Computed values

We ran GW (G0W0 from r²SCAN) on K₃AuPo₂ (space group R3̄c, no. 167) (start: r²SCAN) and found that its theoretical bandgap is 3.00 eV.